First-principles data

Zn₂SnSeS₃ (space group Cm) by hybrid DFT (HSE06) → enthalpy of formation -0.67 eV/atom